Calculated properties

We ran GGA-PBEsol on a vanadium dopant on a Ti site in a sheet of I2 S2 Ti1 (substituted fraction x = 1/8) and found that its valence band maximum below the vacuum level is 5.57 eV. We ran MS-PBEl on an Ir1 Si3 U1(100) slab (I4mm) (d_slab = 8.2 Å) and found that its net magnetization is 0.46 μB/atom.